First-principles data

formula  space group  functional  result
C10H12O3N2  P1  r2SCAN+rVV10  electron mass 21° off the a-axis 1.7 m0; m_e* at 10° from [1−10] 2.6 m0; electron effective mass perpendicular to the ab plane 35 m0
monoclinic BaAg3Si2  C2/m  r2SCAN meta-GGA  reflectance at a wavelength of 450 nm 39 %; reflectance at a wavelength of 550 nm 45 %; reflectance at a wavelength of 633 nm 51 %; reflectance at a wavelength of 650 nm 53 %
trigonal PbV2Cl6  P-31m  r2SCAN + SOC  V orbital magnetic moment (spin quantization axis along c) -0.033 μ_B; μ_orb of V (spins ∥ [1 −1 0]) -0.031 μ_B
tetragonal Cd4MnTe4Se  I-4  r2SCAN+rVV10  atomic volume 32.6 Å3/atom
orthorhombic LaCu4Ge2  Cmmm  r2SCAN meta-GGA  elastic modulus c11 199 GPa; elastic modulus c12 83.2 GPa; elastic modulus c13 47.6 GPa; elastic modulus c22 152 GPa; elastic modulus c23 79.0 GPa; elastic modulus c33 196 GPa
BaCr10S16  P-1  r2SCAN shifted to the HSE06 gap  calculated absorption onset energy minus bandgap 0.16 eV; E_onset (direct absorption, α = 10/μm) 2.41 eV; direct-transition absorption coefficient α(589 nm) 0.00 per μm; ideal solar cell efficiency η (thickness L = 0.5 μm, direct absorption) 17.0 %
tetragonal NdB2C2  P4/mbm  r2SCAN meta-GGA  energy width ΔE of the hyperbolic window 0.00 eV; average imaginary part of the interband relative permittivity (800–2500 nm) 6.7
cubic YbAc2Mg  Fm-3m  r2SCAN meta-GGA  5d orbital population per Yb atom (occupied states) 1.7; centroid of the occupied Yb 5d PDOS (E_F = 0) -1.45 eV; 4f orbital population per Yb atom (occupied states) 13.8; centroid of the occupied Yb 4f PDOS (E_F = 0) -0.40 eV; 6d orbital population per Ac atom (occupied states) 2.5; centroid of the occupied Ac 6d PDOS (E_F = 0) -1.10 eV
monoclinic C12H8CuN10  P21/c  r2SCAN+rVV10  minimum C–H interatomic distance 1.08 Å; minimum C–N interatomic distance 1.17 Å; minimum Cu–N interatomic distance 1.96 Å
RbSnS4  P21/c  r2SCAN+rVV10  density-of-states mass of conduction electrons 2.7 m0; N_C (300 K) 1.1e+20 per cm³; ΔE to next CB 0.00 eV; effective mass of a hole (m*_h) 1.5 m0; hole DOS mass m_dh 1.7 m0; effective density of states at the valence band edge at room temperature 5.4e+19 per cm³
triclinic C11H11BrS3Si  P-1  r2SCAN+rVV10  minimum C–H interatomic distance 1.08 Å; nearest-neighbour C–C distance 1.36 Å; minimum C–S interatomic distance 1.71 Å; minimum Si–C interatomic distance 1.86 Å; minimum C–Br interatomic distance 1.89 Å
Ce4FeO10  P2/c  r2SCAN+U  calculated smallest direct gap 1.05 eV